Calculated properties

Q: What does PBE+U give for CoVRhO4 [Imma]?
A: The formation enthalpy is -1.73 eV/atom.

Task: estimate the DFT-PBEsol result for Ba2FeTaO6 [Fm-3m].
Answer: crystal density 7.587 g/cm^3, mean nearest-neighbour (NN) spacing 2.177 Å, unit-cell parameter a 8.102 Å and average nearest-neighbor distance at the 6-coordinate Fe site 2.052 Å

Task: estimate the PET-OMAD-S (machine-learned potential) result for Ti2Hf2C3N [R-3m].
Answer: formation enthalpy -1.23 eV/atom

Task: estimate the DFT-PBEsol result for α-gallium fluoride (using the CrF3 cell parameters).
Answer: mean nearest-neighbour (NN) spacing 1.900 Å and average nearest-neighbor distance at the 6-coordinate Ga site 1.900 Å

Task: estimate the SevenNet-l3i5 (machine-learned potential) result for thorium dodecaboride [Fm-3m] (at 10 GPa).
Answer: lowest zone-center optical phonon frequency (negative if imaginary) 162.1 cm⁻¹

Q: What does DFT-PBE give for t-selenium?
A: The elastic stiffness constant C33 is 71.27 GPa, the elastic stiffness constant C44 is 12.09 GPa and the Poisson's ratio (Voigt–Reuss–Hill average) is 0.223.
Experiment gives it a C33 of 74.1 GPa (hexagonal, single crystal, 300 K), a C44 of 14.9 GPa (hexagonal, single crystal, 300 K) and a Poisson's ratio of 0.27 (trigonal, isotropic value calculated from elastic data).

Task: estimate the DFT-r2SCAN result for rhombohedral barium titanate (remark: doubtful: it includes the strain energy of another functional's geometry).
Answer: relative total energy (Amm2 phase taken as zero) -0.10 meV/atom

Task: estimate the DFT-r2SCAN result for NbTa7C2N2 [Pm] (-3.6% biaxial strain parallel to (010)).
Answer: unit-cell parameter a 4.723 Å, b-axis lattice constant 3.187 Å, cell length c 10.37 Å, crystal density 15.01 g/cm^3, mean nearest-neighbour (NN) spacing 2.107 Å and shortest center-to-vertex distance in the C coordination polyhedron 2.113 Å

Q: What does rigid-ion Morse (force field) give for aluminum titanate [Cmc21] (uniaxial [010] strain of +3%, laterally clamped)?
A: The elastic strain energy is 9.194 meV/atom and the uniaxial stress (tension positive) is 9.381 GPa.

Q: What does DFT (LDA) give for delta-tungsten mononitride?
A: The density of states N(E) averaged over approximately EF ± 0.2 eV is 0.480 states/eV per atom and the average Fermi velocity is 7.413 10⁵ m/s.

Task: estimate the MACE-MPA-0 (machine-learned potential) result for lanthanum lutetium oxide [P3m1] (remark: doubtful: the cell is unstable against strain in DFT).
Answer: elastic stiffness constant C11 169.3 GPa, elastic stiffness constant C12 150.2 GPa, elastic stiffness constant C13 74.77 GPa, elastic stiffness constant C33 147.1 GPa and elastic stiffness constant C44 49.59 GPa

Q: What does HSE06@PBE give for h-BN [P63/mmc] (+3% biaxial strain in the (0001) plane, other dimensions held)?
A: The computed Eg is 4.54 eV.
As measured, unstrained BN (h-BN, P63/mmc) has a band gap of 6.1 eV.

Task: estimate the rVV10 result for bismuth-IV (+3.6% shear deformation between [010] and [100]) (remark: doubtful: the k-mesh, or the interpolation on it, may be too coarse).
Answer: density of states N(E) averaged over approximately EF ± 0.2 eV 0.553 states/eV per atom

Q: What does PBE+D3(BJ) give for B4N3P [P-6m2]?
A: The elastic stiffness constant C33 is 27.34 GPa and the elastic stiffness constant C44 is 3.24 GPa.

Task: estimate the PET-OMat-S (machine-learned potential) result for PbSi5C6 [P3m1] (-2.4% biaxial strain parallel to (0001)).
Answer: elastic strain energy 19.26 meV/atom and mean in-plane stress σ∥ (positive = tensile) -11.64 GPa

Q: What does DFT-r2SCAN give for ZnK6Se4 [P63mc] (-1.5% biaxial strain parallel to (0001))?
A: The conduction-band effective mass is 0.32 mₑ.

Task: estimate the MEAM (force field) result for Co6FeNi7 [P4/mmm].
Answer: elastic stiffness constant C11 101.9 GPa, elastic stiffness constant C12 257.0 GPa, elastic stiffness constant C13 170.2 GPa, elastic stiffness constant C33 276.1 GPa and elastic stiffness constant C44 109.3 GPa

Q: What does DFT-PBE give for Cr5FeSe3Te3 [P3m1] (-0.5% biaxial strain in the (0001) plane)?
A: The density of states N(E) averaged over approximately EF ± 0.4 eV is 0.699 states/eV per atom, the spin polarisation in the vicinity of the Fermi level is 21.07 % and the largest on-site spin moment is 3.621 μB.

Task: estimate the WC result for VHfN2 [P4/mmm] (remark: doubtful).
Answer: spin polarisation in the vicinity of the Fermi level 36.19 % and largest on-site spin moment 0.798 μB

Q: What does PBEsol+D3(BJ) give for Zn3Mg3STe5 [P3m1]?
A: The formation enthalpy is -0.55 eV/atom.

Task: estimate the LDA+U result for ZrHfSi2O8 [C222].
Answer: computed Eg 3.43 eV

Task: estimate the HSE06@PBE result for Al3Ga2Sb5 [C2].
Answer: computed Eg 1.45 eV

Q: What does DFT-PBEsol give for Pb3Ge5 [Cm] (using the Sn3Ge5 cell parameters)?
A: The density of states N(E) averaged over approximately EF ± 0.2 eV is 0.510 states/eV per atom.

Task: estimate the DFT-PBEsol result for La3Sb5O12 [I-43m].
Answer: computed lowest direct band-gap energy E_dir 3.126 eV

Q: What does DFT-PBEsol give for Ga2PSb [P-4m2] (P-4m2 order with 33% unlike pairs)?
A: The formation enthalpy is -0.20 eV/atom.

Task: estimate the DFT-PBEsol result for ZnCdTe2 [P-4m2].
Answer: volume per atom 30.9 A^3/atom

Task: estimate the CHGNet 0.3.0 (machine-learned potential) result for Zn3MgO4 [Amm2] (uniaxial [010] strain of -3%, laterally clamped).
Answer: elastic strain energy 5.009 meV/atom and uniaxial stress (tension positive) -4.315 GPa

Task: estimate the DFT-HSE06 result for V2ZrSSe5 [P3m1].
Answer: computed Eg 0.00 eV

Q: What does MS2 give for NaClF2 [R-3m]?
A: The computed lowest direct band-gap energy E_dir is 4.172 eV.

Q: What does optB88-vdW give for cubic perovskite cesium tin chloride?
A: The orientationally averaged effective hole mass (harmonic average) is 0.107 mₑ.

Task: estimate the DFT-PBE result for YSc2In2N5 [Cm] (-1% biaxial strain in the (001) plane).
Answer: conduction-band effective mass 0.44 mₑ

Task: estimate the DFT-r2SCAN result for Zn2VLa [P4/mmm] (using the LaMnZn2 cell parameters).
Answer: average Fermi velocity 3.020 10⁵ m/s, spin polarisation in the vicinity of the Fermi level 15.89 % and largest on-site spin moment 2.212 μB